Within GGA-PBEsol, a germanium dopant on an arsenic site in InAsS4 [I-4] (sublattice concentration 1/5) (remark: doubtful: the moment doesn't fit the electron count, so bands are partly filled on this k-mesh) is found to have a total spin moment ms of the cell of 0.700 μ_B and a maximum spin magnetic moment on a single atom of 0.062 μ_B.

The (010) surface of Pd5Au4Ag2 [P-1] (4.8 Å film) was studied in HSEsol (remark: doubtful: it includes the strain energy of another functional's geometry), where its γ_surf equals 1.55 J m⁻².

Within WC, an iron dopant on a scandium site in 2H-ScCuO2 [P6_3/mmc] (sublattice concentration 1/8) is found to have a total spin moment ms of the cell of 5 μ_B and a maximum spin magnetic moment on a single atom of 4.004 μ_B.

A neutral Ga-on-Sb antisite (site 4 of 7) in In3Ga2Al2Sb7 [Cm] (42-atom cell, from the pure elements) was studied in HSE (remark: doubtful: it includes the strain energy of another functional's geometry), where its defect formation energy equals 2.36 eV.

Heusler TiFe2Ga(110) surface (t_film = 4.1 Å) was studied in r²SCAN, where its γ_surf equals 1.72 J m⁻².

Within GGA-PBEsol, orthorhombic antiperovskite Ba3GeO(100) surface (t_film = 7.5 Å) is found to have an electron affinity χ of 1.72 eV.

Within MS-B86bl, the (100) surface of FeCoPtNi [I-4m2] (3.7 Å film) is found to have an electron work function of 4.55 eV.

A neutral vacant scandium site (site 1 of 3) in Y3Sc5N8 [C2/m] (simulation box of 32 atoms) was studied in HSE, where its calculated width of the largest electronic gap close to EF equals 0.555 eV, its calculated energy separation between the highest filled and lowest empty states equals 0.000 eV, its total spin moment ms of the cell equals 3 μ_B and its maximum spin magnetic moment on a single atom equals 0.423 μ_B.